Computed values

We ran SevenNet-0 (machine-learned potential) on Al2Mo3Ti3 (R32, No. 155) and found that its shear modulus (Hill average) is 58.09 GPa, its Young's modulus (Hill average) is 156.7 GPa, its elastic constant C11 is 249.6 GPa, its elastic constant C12 is 134.2 GPa, its elastic constant C13 is 137.0 GPa and its elastic constant C33 is 241.7 GPa.
When PuLa3Br12 (P-6, No. 174) is calculated with PET-OMat-S (machine-learned potential), the shear modulus (Hill average) is 13.24 GPa, the Young's modulus (Hill average) is 33.86 GPa, the highest zone-centre vibration of the computed cell is 154.4 cm⁻¹, the energy of mixing from PuBr3 and LaBr3 in the P63/m structure is 0.378 meV/atom, the Poisson's ratio (Hill average) is 0.279 and the longitudinal speed of sound in a polycrystal is 2.859 km/s.
We ran PET-OMat-S+D3(BJ) (machine-learned potential) on RbGeH3 (P21/m, No. 11) and found that its shear modulus (Hill average) is 8.96 GPa, its Young's modulus (Hill average) is 22.04 GPa, its highest zone-centre vibration of the computed cell is 1726 cm⁻¹, its Poisson's ratio (Hill average) is 0.230, its longitudinal speed of sound in a polycrystal is 2.950 km/s and its transverse speed of sound in a polycrystal is 1.747 km/s.
When Sn2PtPd2 (Cmc21, No. 36) is calculated with PET-OMat-S (machine-learned potential), the shear modulus (Hill average) is 33.96 GPa, the Young's modulus (Hill average) is 93.34 GPa, the Poisson's ratio (Hill average) is 0.374, the longitudinal speed of sound in a polycrystal is 3.787 km/s, the transverse speed of sound in a polycrystal is 1.697 km/s and the elastic Debye temperature is 216.7 K.
When Zn3BeTe2S2 (Cmm2, No. 35) is calculated with LDA, the shear modulus (Hill average) is 34.63 GPa, the Young's modulus (Hill average) is 89.34 GPa, the highest zone-centre vibration of the computed cell is 487.4 cm⁻¹, the energy of mixing from BeZn3Te4 and BeZn3S4 in the P-43m structure is 70.42 meV/atom, the Poisson's ratio (Hill average) is 0.290 and the longitudinal speed of sound in a polycrystal is 4.758 km/s.
We ran MACE-MPA-0 (machine-learned potential) on ordered Sr3Si0.25Ge0.75O (Pm, No. 6) and found that its shear modulus (Hill average) is 32.74 GPa, its Young's modulus (Hill average) is 80.02 GPa, its highest zone-centre vibration of the computed cell is 316.9 cm⁻¹, its energy of mixing from Sr3SiO and Sr3GeO in the Pnma structure is -1.683 meV/atom, its Poisson's ratio (Hill average) is 0.222 and its longitudinal speed of sound in a polycrystal is 4.574 km/s.
When HfSnO4 (Cmmm) is calculated with HSE06, the shear modulus (Hill average) is 105.4 GPa, the Young's modulus (Hill average) is 272.4 GPa, the Poisson's ratio (Hill average) is 0.292, the longitudinal speed of sound in a polycrystal is 6.652 km/s, the transverse speed of sound in a polycrystal is 3.605 km/s and the elastic Debye temperature is 518.5 K.
When InAgS2 (C2/m, No. 12) is calculated with PBEsol, the shear modulus (Hill average) is 11.28 GPa, the Young's modulus (Hill average) is 31.91 GPa, the Poisson's ratio (Hill average) is 0.414, the longitudinal speed of sound in a polycrystal is 3.896 km/s, the transverse speed of sound in a polycrystal is 1.495 km/s and the elastic Debye temperature is 176.0 K. In the lab, InAgS2 (chalcopyrite, I-42d) shows a Debye temperature of 201 K.
We ran SevenNet-0 (machine-learned potential) on CsCuF3 (P4/mbm) and found that its shear modulus (Hill average) is 11.82 GPa, its Young's modulus (Hill average) is 30.38 GPa, its elastic constant C11 is 34.61 GPa, its elastic constant C12 is 4.76 GPa, its elastic constant C13 is 17.38 GPa and its elastic constant C33 is 99.62 GPa.
We ran PET-OMAD-S (machine-learned potential) on ZrTi2Nb2N5 (I4mm) and found that its shear modulus (Hill average) is 141.4 GPa, its Young's modulus (Hill average) is 361.4 GPa, its elastic constant C11 is 459.4 GPa, its elastic constant C12 is 245.3 GPa, its elastic constant C13 is 131.4 GPa and its elastic constant C33 is 508.4 GPa.
We ran PET-MAD-S 1.6 (machine-learned potential) on Cd2Ta8C4AsP (Imm2, No. 44) and found that its shear modulus (Hill average) is 87.59 GPa, its Young's modulus (Hill average) is 222.0 GPa, its highest zone-centre vibration of the computed cell is 618.0 cm⁻¹, its energy of mixing from Ta4CdC2As and Ta4CdC2P in the P-6m2 structure is 1.381 meV/atom, its Poisson's ratio (Hill average) is 0.267 and its longitudinal speed of sound in a polycrystal is 4.632 km/s.
When Cu2Ag3 (I4/mmm, No. 139) is calculated with MACE-MPA-0 (machine-learned potential), the shear modulus (Hill average) is 28.37 GPa, the Young's modulus (Hill average) is 77.37 GPa, the elastic constant C11 is 131.3 GPa, the elastic constant C12 is 62.07 GPa, the elastic constant C13 is 89.44 GPa and the elastic constant C33 is 105.5 GPa.